[r²SCAN] La2Zr3Ge4 (P2_1/c): net moment = 0.1 μB per atom
[r2SCAN + SOC] Cu2S2O7 (C2/c): valence spin splitting = 0.00 meV, valence spin splitting coefficient α = 0.00 eV Å, conduction spin splitting = 0.00 meV, conduction spin splitting coefficient α = 0.00 eV Å
[r2SCAN+rVV10] C16H10Cu3N7S3 (P1): elastic constant (C45) = 0.5 GPa, elastic constant (C46) = -1.6 GPa, elastic constant (C56) = 1.5 GPa
[r²SCAN] Ca5As4P4 (C2/m): volume = 24 Å³ per atom
[r²SCAN] PrCo5P3 (Pnma): volume = 13 Å³ per atom
[r2SCAN+U] Cu3NiO(PO4)2 (P2_1/c): calculated least direct gap = 2.01 eV
[r2SCAN shifted to the HSE06 gap] Rb3CuCd2F9 (C2/m): onset of direct absorption at 1 per μm = 4.83 eV, calculated onset above band gap = 0.79 eV, onset of direct absorption at 10 per μm = 6.48 eV, direct absorption at 589 nm = 0.00 per μm, efficiency of an ideal solar cell 0.5 μm thick by direct absorption = 0.0 %
[r2SCAN+rVV10] Ca2ScZrBi4 (P2/m): nearest neighbours (Zr–Bi) = 3.00 Å, nearest neighbours (Sc–Bi) = 3.01 Å, nearest neighbours (Ca–Bi) = 3.20 Å
[r²SCAN] EuCO2Cl (C2/m): distance to the next valence band of its spin = 0.00 eV
[r²SCAN] CoGe13Si17P (Pm): mean Bader charge (Co) = -0.30 e, mean Bader charge (Ge) = -0.18 e, mean Bader charge (Si) = 0.21 e, mean Bader charge (P) = -0.87 e
[r2SCAN+U shifted to the HSE06 gap] LiCoF4 (P2_1/c): onset of direct absorption at 1 per μm = 4.42 eV, calculated onset above band gap = 0.01 eV, onset of direct absorption at 10 per μm = 4.46 eV, direct absorption at 589 nm = 0.00 per μm, efficiency of an ideal solar cell 0.5 μm thick by direct absorption = 0.0 %
[r2SCAN+rVV10] ordered Hg0.5Cd0.5S (Pna2_1): bulk over shear modulus = 4.29, longitudinal sound speed = 3.63 km/s, transverse sound speed = 1.53 km/s, mean sound speed = 1.73 km/s, Debye temperature = 175 K, minimum lattice thermal conductivity = 0.43 W/(m K)
[r²SCAN] MgNi2IrB (P4/mmm): mean Bader basin volume (Mg) = 5.3 Å³, mean Bader basin volume (Ni) = 13.3 Å³, mean Bader basin volume (Ir) = 21.7 Å³, mean Bader basin volume (B) = 6.6 Å³
[r2SCAN+rVV10] La8GeP3Te4 (R-3m): bulk modulus = 66 GPa
[r2SCAN+U] CuSn(SO4)2 (P-1): net moment = 0.0 μB per atom
[r²SCAN] LaAuZnP2 (P3m1): calculated least direct gap with spin-orbit coupling = 0.10 eV